Simulation summary

At the r2SCAN+rVV10 level, Co₂GaGe₂(0001) surface in P3̄m1 (slab thickness = 14.1 Å) shows a WF of 4.88 eV.
According to SevenNet-l3i5 (machine-learned potential), a neutral Ta vacancy defect (Va_Ta) in VTaCSi in P3̄m1 (32-atom simulation cell, with respect to the elemental phases) has a defect formation energy of 3.01 eV.
At the DFT (PBEsol) level, a (100) film of FePt2Ni8 (about 12 Å thick (on the ordered crystal's own axes)) shows a WF of 5.01 eV.
According to DFT (PBEsol), ordered Cd₀.₂₅Zn₀.₇₅S₀.₅Se₀.₅ in Amm2 has a computed maximum gap around the Fermi energy of 1.170 eV and a computed occupied-unoccupied gap of 1.170 eV.
According to hybrid DFT (HSE06), a Zn-on-Pd substitution (Zn_Pd) in BaPdNiGa in R3m (1-in-8 replacement) has a mean density of states in a window of roughly ±0.4 eV centred on EF of 0.429 states/eV per atom.
At the DFT (r2SCAN) level, the (10-10) surface of CoIn in P6/mmm (10.4 Å film) shows a surface energy per unit area of 1.28 J/m².
At the hybrid DFT (HSE06) level, CsPbI3 in Cmcm shows a computed minimum direct energy gap of 3.170 eV.
At the DFT (PBEsol) level, Pt₂Ni in I4/mmm shows a mean density of states in a window of roughly ±0.2 eV centred on EF of 1.530 states/eV per atom, an average Fermi velocity of 3.446 10⁵ m/s, a spin polarisation near the Fermi level of -34.63 %, a maximum site-projected spin moment of 0.758 Bohr magnetons and an orbital moment of the most magnetic element of 0.021 Bohr magnetons.